Simulation summary

r2SCAN gives tetragonal CrNi9Sn2 [P4/mmm, tetragonal] an EFG Vzz (Cr) of 1.09 ×10²¹ V/m², a ηQ(Cr) of 0.00, a modulus of the chromium nuclear quadrupole coupling e²Qq/h of 3.95 MHz, a highest pure quadrupole resonance frequency of chromium of 1.98 MHz, an EFG Vzz (Sn) of 0.67 ×10²¹ V/m² and a ηQ(Sn) of 0.00.
r2SCAN+rVV10 gives monoclinic CrVSe4 [P2/m, monoclinic] a cell volume per atom of 20.9 Å³ per atom.
r2SCAN predicts that hexagonal VFeB4 [P6/mmm, hexagonal] has an EFG Vzz (V) of 1.60 ×10²¹ V/m², a ηQ(V) of 0.48, a modulus of the vanadium nuclear quadrupole coupling e²Qq/h of 2.02 MHz, a highest pure quadrupole resonance frequency of vanadium of 0.422 MHz, an EFG Vzz (Fe) of 5.98 ×10²¹ V/m² and a ηQ(Fe) of 0.67.
r2SCAN gives rhombohedral Ca3Au8In [R3m, rhombohedral] a smallest gold–gold separation d_min of 2.78 Å, a shortest Ca–Au bond length of 3.16 Å and a shortest Au–In bond length of 3.20 Å.
r2SCAN+U+rVV10 predicts that monoclinic RbMgVCl6 [C2, monoclinic] has a valence band edge splitting ΔEv between spin channels of 1.01 eV and a fully spin-polarised energy range at the bottom of the conduction band of 1.21 eV.
r2SCAN gives rhombohedral Hf3Co8Ga [R3m, rhombohedral] a cell volume per atom of 13.2 Å³ per atom.
r2SCAN gives monoclinic EuThSi2O7 [C2, monoclinic] a CBM effective mass of 0.59 m_e.
r2SCAN gives rhombohedral Pt4SnSi [R-3m, rhombohedral] an imaginary part of the dielectric constant due to interband transitions at 3 eV of 14 and an imaginary part of the dielectric constant due to interband transitions at 5 eV of 8.3.
r2SCAN gives tetragonal GdCuOSe [P4/nmm, tetragonal] an average partial charge on gadolinium by Bader partitioning of 2.06 e, an average partial charge on copper by Bader partitioning of 0.35 e, an average partial charge on oxygen by Bader partitioning of -1.36 e and an average partial charge on selenium by Bader partitioning of -1.05 e.
r2SCAN predicts that cubic FrLa3F10 [Fm-3m, cubic] has a shortest La–F bond length of 2.37 Å and a shortest Fr–F bond length of 3.04 Å.
r2SCAN gives cubic Cs4Pa3UO12 [Im-3m, cubic] a net spin moment of 0.05 μB/atom.
r2SCAN+rVV10 predicts that PtO2 [P63mc] has an electron DOS effective mass of 3.4 m_e, a NC (300 K) of 1.6e+20 per cm³, a CB1–CB2 separation of 0.56 eV, a hole effective mass of 4.1 m_e, a DOS effective mass m*_DOS (holes) of 9.0 m_e and a valence band effective density of states Nv at 300 K of 6.7e+20 per cm³.
r2SCAN predicts that CsCl-type LiHg has a modulus of rigidity of 18.7 GPa, an elastic modulus of 47.8 GPa, a Poisson's ratio σ of 0.28, a volumetric mass density of 9.61 g/cc, a bulk modulus B of 36.3 GPa and a universal elastic anisotropy index of 1.5.
r2SCAN+rVV10 gives Hg3Se2Br2 [C2/m] a C11 of 32.7 GPa, a C12 of 19.4 GPa, a C13 of 21.5 GPa, a C22 of 30.3 GPa, a C23 of 26.2 GPa and a C33 of 38.8 GPa.
r2SCAN gives tetragonal BaRhZn2Ge [P4/mmm, tetragonal] a n(Ba 5p) per atom summed over filled states of 6.0, a Ba 5p-band center vs. EF (occupied states) of -14.01 eV, a n(Rh 4d) per atom summed over filled states of 8.7, a Rh 4d-band center vs. EF (occupied states) of -3.24 eV, a n(Zn 3d) per atom summed over filled states of 10 and a Zn 3d-band center vs. EF (occupied states) of -7.43 eV.
r2SCAN predicts that orthorhombic Ba2Ir3 [Cmce, orthorhombic] has an imaginary part of the dielectric constant due to interband transitions at 3 eV of 13 and an imaginary part of the dielectric constant due to interband transitions at 5 eV of 7.0.
r2SCAN+rVV10 predicts that monoclinic CsCuS3 [C2/c, monoclinic] has an energy above the hull (EAH) of 52 meV per atom, a cohesive energy of the solid of 3.43 eV atom⁻¹ and a volumetric mass density of 3.96 g/cc.
r2SCAN+rVV10 gives C5H6N4O4 [P21/c] an average Bader volume of C of 10.2 Å³, an average Bader volume of H of 5.0 Å³, an average Bader volume of O of 15.7 Å³ and an average Bader volume of N of 9.2 Å³.
r2SCAN gives ScRhIn [P-62m] a n(Sc 3d) per atom summed over filled states of 1.8, a Sc 3d-band center vs. EF (occupied states) of -1.90 eV, a n(Rh 4d) per atom summed over filled states of 8.4, a Rh 4d-band center vs. EF (occupied states) of -2.31 eV, a n(In 5s) per atom summed over filled states of 1.2 and an In 5s-band center vs. EF (occupied states) of -6.06 eV.
r2SCAN predicts that orthorhombic Pd2PtCu4 [Immm, orthorhombic] has a cell volume per atom of 13.5 Å³ per atom.
r2SCAN+rVV10 predicts that hexagonal BaIr [P6_3/mmc, hexagonal] has a real dielectric function ε1(633 nm) of 3.1 and a dielectric loss factor ε″ at 633 nm wavelength of 9.9.
r2SCAN gives orthorhombic TaCrCo [Imma, orthorhombic] a partial DOS of Ta 5d states at EF per eV and Ta atom of 0.89, a partial DOS of Cr 3d states at EF per eV and Cr atom of 0.85 and a partial DOS of Co 3d states at EF per eV and Co atom of 0.74.
r2SCAN shifted to the HSE06 gap gives monoclinic CdB2O2(OH)4 [C2/c, monoclinic] an index of refraction at 589 nm for light polarized 16° from the c-axis of 1.67, an index of refraction at 589 nm along a principal axis tilted 20° from a of 1.67 and a refractive index n along [010] at λ = 589 nm of 1.68.
r2SCAN predicts that tetragonal ZrVAl6 [P4/mmm, tetragonal] has a modulus of rigidity of 102 GPa, an elastic modulus of 238 GPa, a Poisson's ratio σ of 0.16, a volumetric mass density of 3.96 g/cc, a bulk modulus B of 119 GPa and a universal elastic anisotropy index of 0.30.
r2SCAN predicts that Ca3Au3Zn [C2/m] has a partial DOS of Ca 3d states at EF per eV and Ca atom of 0.45, a partial DOS of Au 5d states at EF per eV and Au atom of 0.040 and a partial DOS of Zn 3d states at EF per eV and Zn atom of 0.005.
r2SCAN predicts that cubic MnNiRuAl [F-43m, cubic] has an imaginary part of the dielectric constant due to interband transitions at 0.5 eV of 33, an imaginary part of the dielectric constant due to interband transitions at 0.75 eV of 36, an imaginary part of the dielectric constant due to interband transitions at 1 eV of 26, an imaginary part of the dielectric constant due to interband transitions at 1.25 eV of 22, an imaginary part of the dielectric constant due to interband transitions at 1.5 eV of 33 and an imaginary part of the dielectric constant due to interband transitions at 2 eV of 29.
r2SCAN predicts that SrCu4SbP2 [P4/mmm] has an EFG Vzz (P) of 3.72 ×10²¹ V/m² and a ηQ(P) of 0.00.
r2SCAN predicts that monoclinic MnPd8Pt2 [C2/m, monoclinic] (remark: metallic, and in good metals electrons carry most of the heat) has a bulk modulus divided by modulus of rigidity of 3.03, a longitudinal speed of sound of 4.58 km/s, a speed of sound (transverse waves) of 2.19 km/s, a vm of 2.46 km/s, a T_Debye of 298 K and a minimum lattice thermal conductivity κ_min of 0.82 W/m-K.
r2SCAN+rVV10 gives monoclinic Tl2CeCu2Se4 [C2/m, monoclinic] a calculated smallest valence-to-conduction band separation at the same k-point of 0.38 eV and a calculated band gap in the presence of spin-orbit coupling of 0.22 eV.
r2SCAN gives orthorhombic LaP6N12H4 [Aem2, orthorhombic] a CBM effective mass of 3.20 m_e.
r2SCAN predicts that orthorhombic YbPdAl2 [Cmcm, orthorhombic] has an absorption cross section per unit volume of a small sphere in water from 400 to 700 nm of 19 μm²/μm³ and an absorption cross section per unit volume of a small sphere in water from 700 to 1350 nm of 5.6 μm²/μm³.
r2SCAN+rVV10 gives tetragonal Cs2ReI5Br [I4mm, tetragonal] an ab-plane hole mass of 0.66 m_e and a hole mass parallel to the c-axis of 19 m_e.